DFT results

When F on O's site in amorphous In-Ga-Zn oxide (In:Ga:Zn = 2:1:3) is calculated with HSE06 (remark: a learned potential made the glass; not checked against measurements), the site-to-site spread (1σ) in the reaction energy of filling V_O from ½F2 (empty q = 0, filled q = +1, E_F at the CBM) is 0.48 eV.
When a regular Si-O bond near the interface of SiO2 on Si0.75Ge0.25(001) strained to Si (0.6 Å into the Si0.75Ge0.25 from interface 1, total charge 0, reaction: Si-O + H2 → Si-H + H-O) is calculated with r²SCAN+rVV10 + transition-state theory with a kT/h prefactor (remark: one path at one site in one model; not checked against measurements), the log10 k_r (s⁻¹, ZPE-corrected, T = 125 °C) is 7.1 and the log10 k_r (s⁻¹, ZPE-corrected, T = 400 °C) is 9.7.
We ran r²SCAN-D4//ωB97X-D3(BJ) on the gas-phase dissociation GaMe2(hfac) → GaMe2 + hfac (hfac: hexafluoroacetylacetonato) (remark: not checked against measurements) and found that its ΔE_diss(0 K) is 4.85 eV.
When the exchange reaction TaI5(g) + AlH3(g) → TaHI4(g) + AlH2I(g) is calculated with transition-state theory with Eckart tunneling on ωB97M-V//ωB97X-D3(BJ) (remark: not checked against measurements; in ωB97M-V at 300 °C it's limited by collisions, so only an upper bound; overstated, as the saddle lies below the reactants), the log10(k_∞/cm³ molecule⁻¹ s⁻¹) at 100 °C is -9.4, the log10(k_∞/cm³ molecule⁻¹ s⁻¹) at 200 °C is -9.3, the log10(k_∞/cm³ molecule⁻¹ s⁻¹) at 300 °C is -9.3 and the log10(k_∞/cm³ molecule⁻¹ s⁻¹) at 400 °C is -9.3.
We ran scalar-relativistic Hartree-Fock on a pair of neutral Te and Re atoms in vacuum (lowest electronic state found, relative to the separate atoms) (remark: not checked against measurements; lacks spin-orbit coupling, which matters here) and found that its interatomic potential at 1.8 Å is 11.49 eV, its interatomic potential at 2 Å is 3.868 eV, its interatomic potential at 2.2 Å is 0.598 eV and its interatomic potential at 2.4 Å is -0.595 eV.
We ran HISS on an O vacancy in amorphous InGaZnO4 (168-atom sample no. 1, Fermi level at the conduction band minimum, against ½O2) (remark: a learned potential made the glass; not checked against measurements; the highest saddle's energy is only estimated) and found that its formation energy of the most stable site plus percolation barrier for migration, charge +2 is 4.72 eV.
We ran r2SCAN on a (113) twin boundary containing interstitial H atoms in TiSi2 (Strukturbericht C54) (1.4 solute atoms per nm², with a the shortest axis and c the longest) and found that its smallest distance between an hydrogen atom and any silicon atom is 1.79 Å, its smallest distance between an hydrogen atom and any titanium atom is 1.84 Å, its Bader charge of the H solute is -0.63 e and its expansion normal to the boundary relative to the clean boundary is 0.01 Å.
When BuSH adsorbed on β-Si3N4(0001) with 6.0 F and 6.0 NH per nm² (coverage 0.67 per nm², intact) is calculated with r²SCAN+rVV10 (remark: not checked against measurements), the adsorption energy, defined as E(adsorbate/surface) − E(surface) − E(free adsorbate) is -0.56 eV.
When polar Pca2₁ HfO2 containing Sr on 3.12% of cation sites together with compensating O-site vacancies on 1.56% of O sites (stress-free, one quasi-random Hf31SrO63 cell, uniform polarization reversal through the tetragonal structure) is calculated with LDA (remark: the same calculation in r2SCAN+rVV10 missed its lab check; real films switch at far lower fields), the intrinsic coercive field from max. dE/dP along the path, forward switching is 15.7 MV/cm and the E_c,int from the path's maximum slope, backward direction is 11.4 MV/cm.
When an ordered monolayer of the carboxylic acid C13H26O2 (R-COOH → RCOO* + ½ H2, R = dodecyl) on unmodified TiN (100) surface (3.74 molecules per nm², 1 per cell) is calculated with BEEF-vdW on rev-vdW-DF2 geometries (remark: this kind of calculation missed its lab check; such changes were mostly too negative), the ΔΦ is 0.29 eV.
When the reaction MoO2Br* + H2 → MoHOBr(OH)* on O-MoO2Br*-bearing amorphous SiO2 surface with 4.1 OH per nm², made by O-H* + MoO2Br2 → O-MoO2Br* + HBr (1.45 nm² cell) is calculated with r²SCAN+rVV10 (remark: not checked against measurements; a lower path may exist; one patch of a glass that a learned potential made; the slab has a lower form), the energy barrier with respect to the adsorbed state is 1.43 eV and the saddle-point energy relative to the isolated reactants is 1.30 eV.
When polar Pca2₁ HfO2 containing Sb on 18.8% of cation sites together with compensating O-site vacancies on 4.69% of O sites (stress-free, one quasi-random Hf26Sb6O61 cell, lowest unconstrained path found for polarization reversal in 32 formula units) is calculated with r²SCAN+rVV10 (remark: not checked against measurements), the activation barrier for ferroelectric switching is 48.9 meV per formula unit.
We ran r²SCAN+rVV10 on polar orthorhombic (Pca21) ZrO2 with Ga on 6.25% of the cation sites and F on 3.12% of the anion sites (stress-free, one quasi-random Zr30Ga2O62F2 cell, uniform polarization reversal with the polar and spacer layers swapping roles) (remark: not checked against measurements) and found that its activation barrier for ferroelectric switching is 45.2 meV per formula unit, its ΔE between final and initial polarization states, E_final − E_initial, with dopants kept on their original sites is 35.3 meV per formula unit and its half of the polarisation reversal 2P_s along the c-axis is 45.6 μC/cm2.
We ran r2SCAN on an In atom (with a share of the trapped electrons; neighbours O at 2.18, 2.20, 2.26 and 2.36 Å; nearest metal Zn at 2.68 Å; 3.21 Å from the defect) at interstitial H (charge -1; as a hydroxyl; nearest metals Zn at 2.5 Å, Zn at 2.5 Å, Zn at 2.7 Å, In at 2.9 Å and Zn at 3.1 Å) in amorphous In-Zn oxide (In:Zn = 1:2) (remark: not checked against measurements; a learned potential made the glass; it may ionize in a larger cell; metals trap two of the electrons, and in HSE06 such forms are almost never as stable as charge +1; includes a lasting rearrangement of the glass; without the cell's charged background, about 0.2 eV higher per unit of positive charge; with the core hole its sign may differ) and found that its initial-state In 1s core-level binding energy shift relative to the In average in the defect-free film is 0.35 eV and its initial-state chemical shift of the In 1s XPS binding energy from the same atom's defect-free value is 0.16 eV.
We ran r2SCAN on wurtzite AlN containing 20.8 at.% boron relative to total cations (stress-free, one quasi-random Al38B10N48 cell, single domain) (remark: the same calculation in r2SCAN+rVV10 missed its lab check) and found that its piezoelectric tensor component d33 is 2.8 pm/V, its piezoelectric tensor component d31 is -1.1 pm/V, its piezoelectric tensor component d15 is -0.7 pm/V and its piezoelectric strain coefficient d33,f of a laterally clamped film, along c is 2.12 pm/V.
When dissociation of adsorbed AlBrCl into AlCl* and Br* on Al-terminated Al3Ta(110) is calculated with harmonic transition-state theory on RPBE//rev-vdW-DF2, the log10 of the forward rate constant in s⁻¹ at 200 °C is 7.2, the log10 of the forward rate constant in s⁻¹ at 300 °C is 8.2, the log10 of the forward rate constant in s⁻¹ at 400 °C is 8.8 and the log10 of the reverse rate coefficient in s⁻¹ per surface site at 300 °C, for unit coverages of the reacting species is 11.5.
We ran optB88-vdW//rev-vdW-DF2 on the step in which adsorbed CHCCHC and adsorbed O react to give adsorbed CCHCC and adsorbed OH on Ir(211) (remark: the same calculation in rev-vdW-DF2 missed its lab check) and found that its activation energy relative to the separately adsorbed reactants is 1.70 eV.
When the recoil ejection of H from the surface of Si(111), with one CH3 on each top Si atom (kick along the outward normal to the H atom, which has 1 H-C bond to the surface and is outermost, 1.15 nm² cell at 0 K, one trajectory after a recoil of 5.272 eV) is calculated with r²SCAN molecular dynamics, the F_restoring on H at t = 1.75 fs is 3.44 eV/Å, the F_restoring on H at t = 3.84 fs is 3.77 eV/Å, the F_restoring on H at t = 6.77 fs is 2.05 eV/Å, the F_restoring on H at t = 13.08 fs is 0.67 eV/Å and the F_restoring on H at t = 27.53 fs is -0.06 eV/Å.
When the divacancy in diamond-cubic germanium (No. 227) (at the measured lattice, charge -1, spin 1/2, about Cs symmetry, nucleus: Ge with 4 Ge at 2.45 to 2.50 Å, 2.5 Å from the atom with the most spin, mean of 2 alike, the higher in isotropic coupling's size of 2 such) is calculated with r²SCAN on HSE06 geometries (remark: this charge is never the stable one; may be spin-contaminated; the isotropic part lacks core polarization), the isotropic hyperfine coupling A_iso of the ⁷³Ge nucleus is -15.7 MHz and the ⁷³Ge axial hyperfine parameter b (defined by A∥ = a + 2b) is -2.61 MHz.
When gaseous MoH2Cl3 (name: trichlorodihydridomolybdenum) is calculated with r²SCAN-D4//ωB97X-D3(BJ) (remark: not checked against measurements), the IP_vert is 8.78 eV, the adiabatic ionization energy (rearranged cation) is 8.33 eV, the vertical EA is 1.69 eV, the electron affinity E(optimized neutral) − E(optimized anion) is 2.51 eV and the VDE (anion) is 3.12 eV.
We ran LAK on C interstitial in a monoclinic ZrO2(010) stack sandwiched between TiN(001) electrodes, with 5.5 more O atoms per nm² (1.3 Å from the electrode's outer plane at interface 1, 9.2×10¹³ per cm²) (remark: one site in one model; another form of the defect shifts it differently; only its sign was checked against measurements) and found that its electron barrier shift (positive for an increase in effective work function) is -0.25 eV.
When the protolysis reaction TiI4(g) + CH3CH(CH3)OH(g) → Ti(CH3CH(CH3)O)I3(g) + HI(g) is calculated with r²SCAN-D4//ωB97X-D3(BJ) (remark: the same calculation in ωB97M-V missed its lab check on transition metals' reaction enthalpies), the enthalpy of reaction at 298 K is -35.1 kJ/mol.
We ran rev-vdW-DF2 on CCCC(ads) → 2 C2(ads) on NiSi(111) with Ni/Si termination (remark: the saddle has no imaginary mode on a rigid slab) and found that its breaking C–C bond length in the transition state is 2.36 Å, its Bader charge on the adsorbate in the transition state (net) is -3.86 e and its zero-point energy contribution to the forward activation barrier is -0.09 eV.
We ran r²SCAN+rVV10 on rescaled r²SCAN geometries on one H atom captured by the N monovacancy in zirconium nitride (No. 225) (H next to 6 Zr) (remark: not checked against measurements) and found that its vacancy trapping energy of interstitial hydrogen neglecting zero-point energy (positive when trapping is favorable) is 1.91 eV and its vacancy trap binding energy for the hydrogen interstitial (attraction positive, r2SCAN ZPVE included) is 2.01 eV.